ωB97M-V with measured sublimation enthalpies gives the reaction Ru(tmm)(CO)3(g) + 2 O3(g) → Ru(s) + 2 CO2(g) + 5 CO(g) + 3 H2(g) (tmm: trimethylenemethane) (remark: this method missed its lab check) a reaction enthalpy ΔH at T = 298 K of -13.78 eV. ωB97M(2) with measured sublimation enthalpies and rev-vdW-DF2's formation energy of the solid predicts that the reaction Ni(Me-amd)2(g) + 2/3 Si3H8(g) → NiSi2(s) + 2 HMe-amd(g) + 5/3 H2(g) (HMe-amd: N,N'-dimethylacetamidine, Me-amd: N,N'-dimethylacetamidinate) (remark: the same calculation in ωB97M-V missed its lab check) has a reaction enthalpy ΔH at T = 298 K of -2.22 eV. ωB97M-V with measured sublimation enthalpies predicts that the reaction Rh(EtCp)(cod)(g) + 39/2 H2(g) → Rh(s) + 15 CH4(g) (cod: 1,5-cyclooctadiene) (remark: this method missed its lab check) has a reaction enthalpy ΔH at T = 298 K of -14.23 eV. ωB97M-V with measured sublimation enthalpies gives the reaction Mo(CH2CHCHCH2)3(g) + 2 H2(g) → Mo(s) + CH2CHCHCH2(g) + 4 C2H4(g) (remark: this method missed its lab check) a reaction enthalpy ΔH at T = 298 K of -0.95 eV.